DFT results

## iron(III) oxide (Pnma)
r²SCAN+U results
calculated minimum vertical gap between the valence and conduction bands: 2.87 eV
observed: Fe2O3 (corundum, R-3c): smallest direct gap 2.58 eV (photoelectrochemical spectral response)

## TlBaPO4 (Pnma)
HSEsol results
calculated minimum vertical gap between the valence and conduction bands: 4.19 eV
calculated SOC-corrected band gap: 3.80 eV
density: 6.26 g/cm3
formation energy with respect to competing phases: 38 meV atom⁻¹

## iron(III) fluoride (P6322)
HSE06 results
calculated minimum vertical gap between the valence and conduction bands: 5.39 eV
density: 3.90 g/cm3
observed: FeF3 (D0_12, R-3c): density 3.52 g/cm³

## PdBrF (Pmmn)
HSE06 results
calculated minimum vertical gap between the valence and conduction bands: 2.03 eV

## Sr2GaCrO5 (Ima2)
r²SCAN+U results
calculated minimum vertical gap between the valence and conduction bands: 2.40 eV

## TlSc5S8 (C2/m)
HSE06 results
calculated minimum vertical gap between the valence and conduction bands: 2.65 eV

## ordered Ba0.5Sr0.5F2 (P21/c)
r2SCAN results
calculated minimum vertical gap between the valence and conduction bands: 7.19 eV

## CsAg2PS4 (I222)
HSE06 results
calculated minimum vertical gap between the valence and conduction bands: 2.56 eV